DFT results

According to r2SCAN+D3(BJ), Pd2PtTeS4Se in P1 has a volume of 19 Å³ per atom.
At the PET-OMat-S (machine-learned potential) level, CuHfPd$_{3}$Zn in R3m shows a lowest optical phonon at the zone centre (negative if imaginary) of -74.16 cm⁻¹.
At the r²SCAN level, CsH$_{3}$Mg in R$\bar{3}$m shows a mean electronic relative permittivity of 3.372, a long-wavelength refractive index (mean over directions) of 1.836 and a birefringence (extraordinary less ordinary index) of -0.001.
According to r2SCAN+rVV10, NbS$_{2}$Te$_{2}$W in P3m1 has a lattice constant a of 3.430 Å, a lattice constant c of 13.30 Å, a density of 7.303 g/cm³ and a mean distance to the nearest neighbour of 2.552 Å.